## thermal ALD cycle Ru(PF₃)₅ / purge / N₂O / purge for Ru on Ru(0001), doses: 10 Pa for 2 s then 100 Pa for 10 s, with 5 s purges
a mean-field microkinetic model on optB88-vdW//rev-vdW-DF2 (worse than guessing on published processes) results
remark: this model missed its lab check
ALD window lower temperature limit, 50–400 °C scan: 275 °C
atomic layer deposition window, upper temperature (scanned 50–400 °C): 400 °C

## thermal ALD of rhodium on Rh(111) with RhCl₃ as the precursor, followed by NH₃ and then H₂, doses: 10 Pa for 2 s then 100 Pa for 10 s then 100 Pa for 10 s, with 5 s purges
a mean-field microkinetic model on r²SCAN+rVV10//rev-vdW-DF2 (worse than guessing on published processes) results
remark: this model missed its lab check; the slab's lower magnetic state isn't used
ALD window lower temperature limit, 50–400 °C scan: 150 °C
atomic layer deposition window, upper temperature (scanned 50–400 °C): 325 °C